Simulation summary

[r²SCAN+U+rVV10] β-Tl4CrI6: occupied I 5p band center relative to the valence band maximum = -2.10 eV
[r²SCAN+rVV10] RbAsS3 (space group #4): occupied S 3p band center relative to the valence band maximum = -2.68 eV
[r²SCAN+rVV10] Na2ZnSn2S6 (sodium zinc tin sulfide) (space group #43): occupied S 3p band center relative to the valence band maximum = -1.69 eV
[r²SCAN+rVV10] silver antimony selenide (AgSbSe2) (space group #15): occupied Se 4p band center relative to the valence band maximum = -3.24 eV
[r²SCAN+rVV10] FrBiMgTe3 (francium bismuth magnesium telluride) (space group #11): occupied Te 5p band center relative to the valence band maximum = -1.46 eV
[r²SCAN+rVV10] CsHoZnSe3 (space group Cmcm): occupied Se 4p band center relative to the valence band maximum = -1.82 eV
[r²SCAN+rVV10] CuAlI2Br2 (space group #5): occupied Br 4p band center relative to the valence band maximum = -3.39 eV
[r²SCAN+rVV10] ordered Rb0.5K0.5BBr4 (space group #148): occupied Br 4p band center relative to the valence band maximum = -1.56 eV
[r²SCAN+rVV10] Tl2CuCdCl5 (space group Cmc21): occupied Cd 4d band center relative to the valence band maximum = -9.05 eV, Cl 3p electron count per atom (filled states) = 5.5, occupied Cl 3p band center relative to the valence band maximum = -4.05 eV
[r2SCAN] BeSiAsP (space group #24): occupied P 3p band center relative to the valence band maximum = -3.45 eV
[r²SCAN+rVV10] Tl3ICl2 (space group Immm): occupied Cl 3p band center relative to the valence band maximum = -2.56 eV
[r²SCAN+rVV10] In(SeH)Se (space group #9): occupied Se 4p band center relative to the valence band maximum = -2.56 eV